Simulation summary

When the point defect Br_Se (next to 1 Ag, 2 Al and 1 Sn) in Ag1 Al1 Se4 Sn1 (space group Imma, orthorhombic) (substitution level 1/16) is calculated with SCAN, the calculated highest occupied to lowest unoccupied eigenvalue gap is 0.000 eV.

We ran DFT (PBEsol) on the (100) surface of VHfTaO6 (space group P42nm) (7.1 Å film) and found that its calculated band gap E_g is 0.00 eV.

When Se5 Sr4 Y1 (space group I4/m, tetragonal) is calculated with hybrid DFT (HSE06), the N(E) within ~0.4 eV of E_F is 0.243 states/eV per atom.

When C1 Mo8 P3 (space group P422, tetragonal) is calculated with hybrid DFT (HSE06), the N(E) within ~0.4 eV of E_F is 0.551 states/eV per atom and the ΔH_mix relative to Mo2P (I4/mcm) and Mo2C (I4/mcm) is 47.22 meV atom⁻¹.

When ordered ZnS0.125Te0.875 (space group R3m, rhombohedral) is calculated with r2SCAN+rVV10, the calculated largest spacing between adjacent energy levels near the Fermi level is 1.022 eV and the calculated highest occupied to lowest unoccupied eigenvalue gap is 1.022 eV.

When Ag1 Al4 Co6 Rh5 (space group Cm, monoclinic) is calculated with PET-OMat-S (machine-learned potential), the formation energy from the elements is -0.32 eV/atom.

We ran DFT (PBEsol) on Se1 Te1 Tl1 Y1 (space group P-6m2, hexagonal) and found that its volume per atom is 30.3 Å³/atom.

When a vanadium-on-Ti substitution in Fe3 Sc1 Ti2 (space group P4/mmm, tetragonal) (substitution level 1/8) is calculated with DFT (r2SCAN), the unit-cell parameter a is 2.966 Å, the lattice constant c is 9.030 Å, the average distance from the dopant site to its 8 nearest neighbors is 2.494 Å and the ΔV/V (per-atom volumes) is -0.748 %.

When the point defect v_W^× in Si6 V2 W1 (space group C222, orthorhombic) (36-atom simulation cell) is calculated with DFT (r2SCAN), the average nearest-neighbor outward relaxation at the defect site is -0.082 Å and the maximum host-atom displacement is 0.150 Å.

We ran TASK on the point defect Te_Cd^× (site 2 of 3) in Cd5 Se5 Te1 Zn1 (space group P3, trigonal) (36-atom simulation cell) and found that its calculated largest spacing between adjacent energy levels near the Fermi level is 1.534 eV and its calculated highest occupied to lowest unoccupied eigenvalue gap is 1.534 eV.

When Sb3 Te4 Y8 (space group C2/m, monoclinic) is calculated with DFT (r2SCAN), the unit-cell parameter a is 12.22 Å, the unit-cell parameter b is 12.24 Å and the lattice constant c is 8.636 Å.

When the (110) surface of Ca2 O3 Zn1 (space group Cmc21, orthorhombic) (slab thickness = 11.2 Å) is calculated with SevenNet-l3i5+D3(BJ) (machine-learned potential) (remark: doubtful: the cells may differ in a second way, such as a distortion that only some of them made, so their differences needn't come from the stated change), the surface energy σ is 1.50 J/m^2.

We ran TM on the (11-20) surface of P1 Pd1 Sr1 (space group P63/mmc, hexagonal) (slab thickness = 6.1 Å) and found that its N(E) within ~0.2 eV of E_F is 0.928 states/eV per atom.

When ordered Hf0.25Zr0.25Ti0.5Si2 (space group Pm, monoclinic) is calculated with DFT (PBEsol), the N(E) within ~0.4 eV of E_F is 0.276 states/eV per atom.

When the point defect Os_Ru in Ni1 Ru1 Sn2 Ta2 (space group I-42d, tetragonal) (substitution level 1/4) is calculated with hybrid DFT (HSE06) (remark: doubtful: it includes the strain energy of another functional's geometry), the substitution energy is 0.28 eV.

We ran DFT (r2SCAN) on Ta5Pd (space group P4/mmm) and found that its N(E) within ~0.4 eV of E_F is 0.925 states/eV per atom.